According to DFT (r2SCAN), W substituting for Ta in Ta2O5 (Pbam) (1 in 8) (remark: doubtful) has a ΔE_sub of 3.88 eV. According to HSEsol, the (112̄0) facet of ordered Cd₀.₅Hg₀.₅S₀.₅Se₀.₅ (R3m, #160) (8.5 Å slab) has a calculated bandgap of 1.82 eV.